Calculated properties

| Crystal | Symmetry | Method | Result |
|---|---|---|---|
| triclinic Au2BaS3SeSi | P1 | r2SCAN | density 5.972 g/cm³; mean distance to the nearest neighbour 2.352 Å; lattice constant a 6.350 Å; lattice constant c 6.506 Å; mean distance from the Au site to its 5 nearest neighbours 2.813 Å |
| tetragonal CuFe2Zr3 | P4/mmm | PBEsol | density 7.860 g/cm³; mean distance to the nearest neighbour 2.724 Å; lattice constant a 3.126 Å; lattice constant c 9.706 Å; mean distance from the Zr site to its first shell of neighbours 2.886 Å |
| rhombohedral BiCa2IrO6 | R-3 | PBEsol | density 7.185 g/cm³; mean distance to the nearest neighbour 2.071 Å; lattice constant a 5.852 Å; lattice constant c 13.49 Å; mean distance from the Ca site to its 5 nearest neighbours 2.370 Å |
| tetragonal Ga2YZn2 | P4/nmm | PBEsol | density 6.793 g/cm³; mean distance to the nearest neighbour 2.573 Å; lattice constant a 4.061 Å; lattice constant c 10.65 Å; mean distance from the Zn site to its first shell of neighbours 2.496 Å |